Simulation summary

We ran MACE-MPA-0 (machine-learned potential) on AgInGeSe4 [I-4] (+0.5% uniaxial strain along [001]) and found that its lowest q = 0 optical phonon frequency ν_opt (minus sign if imaginary) is 45.42 cm⁻¹.
When Au1 Ga1 Sn1 [F-43m, No. 216] is calculated with SevenNet-l3i5 (machine-learned potential), the lowest q = 0 optical phonon frequency ν_opt (minus sign if imaginary) is 63.15 cm⁻¹.
We ran rVV10 on Ge1 S1 Sb4 Te6 [P-3m1, No. 164] and found that its lowest q = 0 optical phonon frequency ν_opt (minus sign if imaginary) is 14.70 cm⁻¹.
We ran DFT (LDA) on As1 Ga4 P1 Sb2 [P-4m2, No. 115] (on the lattice of In4PAsSb2) and found that its lowest q = 0 optical phonon frequency ν_opt (minus sign if imaginary) is 47.41 cm⁻¹.
When w-BN [P63mc] (+0.75% shear strain between [11-20] and [1-100]) is calculated with DFT-PBEsol, the lowest q = 0 optical phonon frequency ν_opt (minus sign if imaginary) is 468.2 cm⁻¹.
We ran EAM (force field) on Pt1 Ti2 [I4/mmm, No. 139] and found that its lowest q = 0 optical phonon frequency ν_opt (minus sign if imaginary) is 156.7 cm⁻¹.
We ran MACE-MPA-0 (machine-learned potential) on As1 Te1 Y1 [P4/nmm, No. 129] and found that its lowest q = 0 optical phonon frequency ν_opt (minus sign if imaginary) is -151.3 cm⁻¹.
When O2 Pb1 [I4/m, No. 87] (-3% uniaxial strain along [110]) is calculated with CHGNet 0.3.0 (machine-learned potential), the lowest q = 0 optical phonon frequency ν_opt (minus sign if imaginary) is 56.93 cm⁻¹.
We ran DFT (r2SCAN) on PdInSn [Ima2] and found that its lowest q = 0 optical phonon frequency ν_opt (minus sign if imaginary) is 73.70 cm⁻¹.
When K2CaH3F [Immm] (-0.5% biaxial strain in the (001) plane) is calculated with PBEsol+D4, the lowest q = 0 optical phonon frequency ν_opt (minus sign if imaginary) is 69.35 cm⁻¹.
When BaSrS2O8 [R-3] (at 15 GPa) is calculated with hybrid DFT (HSE06), the lowest q = 0 optical phonon frequency ν_opt (minus sign if imaginary) is -51.56 cm⁻¹.
We ran DFT (LDA) on Fe1 Si2 [Fm-3m, No. 225] (+3.6% biaxial strain in the (001) plane, other dimensions held) (remark: doubtful: differences from other cells or methods may come from unequal k-meshes, smearings or other settings) and found that its lowest q = 0 optical phonon frequency ν_opt (minus sign if imaginary) is 266.2 cm⁻¹.
When Cl4 Hf1 [I-42m, No. 121] is calculated with vdW-DF-cx, the lowest q = 0 optical phonon frequency ν_opt (minus sign if imaginary) is 62.31 cm⁻¹.
When wolframite-type GaTaO4 is calculated with MACE-MPA-0 (machine-learned potential), the lowest q = 0 optical phonon frequency ν_opt (minus sign if imaginary) is 106.8 cm⁻¹.
When As2 Mg1 Na2 Zn1 [P-4m2, No. 115] is calculated with DFT-PBEsol, the lowest q = 0 optical phonon frequency ν_opt (minus sign if imaginary) is 98.74 cm⁻¹, the lattice thermal conductivity at room temperature, averaged over x, y and z is 2.309 W/m·K, the in-plane (⊥ c) lattice thermal conductivity at room temperature is 2.688 W/m·K, the c-axis lattice thermal conductivity at room temperature is 1.551 W/m·K and the κl,avg (300 K, no isotope scattering) is 2.322 W/m·K.
We ran PET-OMAD-S (machine-learned potential) on Au1 Ga2 Sr1 Zn1 [I-4m2, No. 119] and found that its lowest q = 0 optical phonon frequency ν_opt (minus sign if imaginary) is 45.09 cm⁻¹.
We ran DFT (r2SCAN) on Al1 Hf1 In2 [I-4m2, No. 119] and found that its lowest q = 0 optical phonon frequency ν_opt (minus sign if imaginary) is 72.52 cm⁻¹.
We ran DFT (r2SCAN) on As1 Ga7 N2 P4 [R3m, No. 160] and found that its lowest q = 0 optical phonon frequency ν_opt (minus sign if imaginary) is 44.37 cm⁻¹.
When Pd3PtPb4 [Pm] (on the lattice of Pd3PtSn4) is calculated with DFT (r2SCAN), the lowest q = 0 optical phonon frequency ν_opt (minus sign if imaginary) is 51.01 cm⁻¹.
When Ca1 Ir2 Ti2 [I4/mmm, No. 139] is calculated with DFT-PBEsol, the lowest q = 0 optical phonon frequency ν_opt (minus sign if imaginary) is 109.8 cm⁻¹.
When Cd2 Cs1 P2 Rb1 [P4mm, No. 99] (+0.8% biaxial strain in the (001) plane) is calculated with DFT-PBEsol, the lowest q = 0 optical phonon frequency ν_opt (minus sign if imaginary) is 61.56 cm⁻¹.
We ran DFT (r2SCAN) on Ru1 Ta2 Zr2 [I4/mmm, No. 139] (remark: doubtful: it relaxed to a cell whose proportions differ from the given one's by over 8%) and found that its lowest q = 0 optical phonon frequency ν_opt (minus sign if imaginary) is 74.41 cm⁻¹.
When P2 Sc1 Y2 Zr1 [Immm, No. 71] (+1.6% biaxial strain in the (001) plane, other dimensions held) is calculated with hybrid DFT (HSE06), the lowest q = 0 optical phonon frequency ν_opt (minus sign if imaginary) is 122.6 cm⁻¹.
When Mg2NbIn [P4/mmm] is calculated with hybrid DFT (HSE06), the lowest q = 0 optical phonon frequency ν_opt (minus sign if imaginary) is 149.2 cm⁻¹.